PBE predicts that a (010)-oriented SnGeSi surface (Cm, #8) (8.4-Å-thick slab passivated with hydrogen) has a conduction band minimum below the vacuum level of 3.51 eV. PBE gives a (311)-oriented alpha-tin surface (10.0-Å-thick slab passivated with hydrogen) a conduction band minimum below the vacuum level of 4.42 eV. PBE+D3 predicts that a (11-20)-oriented ordered GaP0.5As0.25Sb0.25 surface (R3m, #160) (thickness t = 6.1 Å) has a conduction band minimum below the vacuum level of 4.68 eV. MS2 gives a (11-20)-oriented ordered In0.5Ga0.5Te surface (R-3m, #166) (thickness t = 4.2 Å) a conduction band minimum below the vacuum level of 4.78 eV.